Crystal & Case & Method & Remark & Result \\
\hline
gaseous MoCp(CO) & name: carbonyl(cyclopentadienyl)molybdenum & G0W0@ωB97X-D3(BJ)//ωB97X-D3(BJ) & not checked against measurements; a ground state's spin is unsure & binding energy of the occupied level numbered 1 from the HOMO, degenerate sets counted once 6.5 eV; binding energy of the occupied level numbered 2 from the HOMO, degenerate sets counted once 6.7 eV; binding energy of the occupied level numbered 3 from the HOMO, degenerate sets counted once 7.0 eV; binding energy of the occupied level numbered 4 from the HOMO, degenerate sets counted once 7.2 eV; binding energy of the occupied level numbered 5 from the HOMO, degenerate sets counted once 9.5 eV; binding energy of the occupied level numbered 6 from the HOMO, degenerate sets counted once 9.7 eV \\
the reaction TiCpCl3* → TiCl3* + (Cp)* on Si-terminated C54-TiSi2(111) precovered with 17.6 Ti per nm² & 1.36 nm² cell & RPBE//rev-vdW-DF2 & the program warned about an electronic state; an adsorbed state may be short-lived; it may split as it lands; DFT didn't follow the whole path & activation energy from the adsorbed reactant 0.91 eV \\